DFT results

DFT (LDA) gives Al substituting for In (site 1 of 8) in In4P3Sb [P1] (1 in 16) (remark: doubtful: it includes the strain energy of another functional's geometry) a ΔE_sub of -0.51 eV.